NiMn15O32 (space group R-3m) was studied in r²SCAN+U, where its in-plane (ab) hole effective mass equals 8.8 m_e and its hole effective mass along [001] equals 8.4 m_e. Within r²SCAN+U, MnFe<sub>5</sub>(PO<sub>4</sub>)<sub>6</sub> (space group P1, no. 1) is found to have a hole mass m<sub>h</sub> at 9 degrees from [1−1−1] of 8.1 m_e, a m<sub>h</sub>* (8° from a) of 20 m_e and a hole mass m<sub>h</sub> at 3 degrees from [01−1] of 49 m_e. Within DFT-r2SCAN, BeGeN2 (space group I-42d) is found to have an in-plane (ab) hole effective mass of 0.81 m_e and a hole effective mass along [001] of 0.94 m_e. Within DFT-r2SCAN, Zr<sub>3</sub>(AsO<sub>4</sub>)<sub>4</sub>(O<sub>2</sub>)<sub>2</sub> (space group P-1, no. 2) is found to have a hole effective mass at 9° from the b axis of 4.3 m_e, a hole effective mass m<sub>h</sub>* at 21° from the (100) normal of 15 m_e and a hole mass m<sub>h</sub> at 20 degrees from [10−1] of 17 m_e. YPSe<sub>2</sub>S<sub>2</sub> (space group P-1, no. 2) was studied in r²SCAN+rVV10, where its hole mass m<sub>h</sub> at 20 degrees from [01−1] equals 1.0 m_e, its hole mass m<sub>h</sub> at 14 degrees from [1−1−1] equals 1.5 m_e and its hole mass m<sub>h</sub> at 20 degrees from [101] equals 3.5 m_e. aluminum orthoborate (space group Pnma, no. 62) was studied in DFT-r2SCAN, where its hole effective mass along the b axis equals 2.9 m_e, its m<sub>h</sub>* (∥ a) equals 10 m_e and its hole effective mass along [001] equals 13 m_e. NaTlSrF<sub>6</sub> (space group P-31c, no. 163) was studied in DFT-r2SCAN, where its in-plane (ab) hole effective mass equals 17 m_e and its hole effective mass along [001] equals 11 m_e. Ca<sub>2</sub>PO<sub>3</sub>N (space group Pnma, no. 62) was studied in DFT-r2SCAN, where its hole effective mass along the b axis equals 0.83 m_e, its hole effective mass along [001] equals 1.1 m_e and its m<sub>h</sub>* (∥ a) equals 11 m_e. Within DFT-r2SCAN, CuCd<sub>2</sub>(AsO<sub>4</sub>)<sub>2</sub> (space group P-1, no. 2) is found to have a m<sub>h</sub>* (6° from a) of 3.3 m_e and a hole mass m<sub>h</sub> at 5 degrees from [01−1] of 40 m_e. Sr<sub>2</sub>PaVS<sub>6</sub> (space group P2<sub>1</sub>/c, no. 14) was studied in DFT-r2SCAN, where its hole effective mass along the b axis equals 1.8 m_e, its m<sub>h</sub>* (2° from a) equals 2.3 m_e and its effective hole mass along a direction tilted 2° from the normal to the a–b plane equals 5.0 m_e. KAl<sub>2</sub>Br<sub>8</sub> (space group P-1, no. 2) was studied in r²SCAN+rVV10, where its hole mass m<sub>h</sub> at 13 degrees from [101] equals 8.4 m_e, its hole mass m<sub>h</sub> at 24 degrees from [10−1] equals 8.6 m_e and its effective hole mass at 8 degrees from the direction perpendicular to the a–c plane equals 24 m_e. HgSH (space group P2<sub>1</sub>/c, no. 14) was studied in r²SCAN+rVV10, where its m<sub>h</sub>* (5° from a) equals 0.19 m_e, its effective hole mass along a direction tilted 5° from the normal to the a–b plane equals 0.87 m_e and its hole effective mass along the b axis equals 1.7 m_e. Bi<sub>2</sub>CoAlO<sub>6</sub> (space group R3, no. 146) was studied in r²SCAN+U, where its in-plane (ab) hole effective mass equals 3.3 m_e and its hole effective mass along [001] equals 0.98 m_e. Eu(SeO<sub>3</sub>)Br (space group Pnma, no. 62) was studied in DFT-r2SCAN, where its m<sub>h</sub>* (∥ a) equals 12 m_e, its hole effective mass along the b axis equals 21 m_e and its hole effective mass along [001] equals 22 m_e. Fe(SeO4)F (space group C2/c) was studied in r²SCAN+U, where its hole effective mass m<sub>h</sub>* at 11° from the (100) normal equals 1.6 m_e, its hole effective mass along the b axis equals 4.1 m_e and its hole band mass in a direction inclined at 11° to [001] equals 17 m_e. NaHg<sub>2</sub>Cl<sub>5</sub> (space group P1, no. 1) was studied in r²SCAN+rVV10, where its hole effective mass along the b axis equals 0.52 m_e and its hole mass m<sub>h</sub> at 6 degrees from [1−11] equals 7.7 m_e. Ba<sub>5</sub>Ga<sub>6</sub>H<sub>2</sub> (space group P-3c1, no. 165) was studied in DFT-r2SCAN, where its in-plane (ab) hole effective mass equals 0.63 m_e and its hole effective mass along [001] equals 0.93 m_e. EuFe<sub>2</sub>Br<sub>8</sub> (space group C2/m, no. 12) was studied in r²SCAN+U+rVV10, where its hole effective mass along [001] equals 7.7 m_e. Within r²SCAN+U+rVV10, manganese hydrazinium sulfate (space group P-1, no. 2) is found to have a hole mass m<sub>h</sub> at 13 degrees from [101] of 6.9 m_e and an effective hole mass at 18 degrees from the direction perpendicular to the a–c plane of 14 m_e. Within DFT-r2SCAN, CuTh<sub>2</sub>(PO<sub>4</sub>)<sub>3</sub> (space group C2/c, no. 15) is found to have a hole effective mass along [001] of 1.6 m_e and a hole effective mass along the b axis of 46 m_e. Sr<sub>4</sub>MnRe<sub>2</sub>O<sub>12</sub> (space group R-3m, no. 166) was studied in r²SCAN+U, where its in-plane (ab) hole effective mass equals 7.7 m_e. MgMn<sub>3</sub>TiO<sub>8</sub> (space group C2/m, no. 12) was studied in r²SCAN+U, where its effective hole mass along a direction tilted 17° from the normal to the a–b plane equals 1.5 m_e and its hole effective mass along the b axis equals 3.6 m_e. Within r²SCAN+rVV10, KNa2YBr6 (space group R3) is found to have an in-plane (ab) hole effective mass of 18 m_e and a hole effective mass along [001] of 13 m_e. FrClF<sub>3</sub> (space group I4/mmm, no. 139) was studied in DFT-r2SCAN, where its in-plane (ab) hole effective mass equals 2.7 m_e.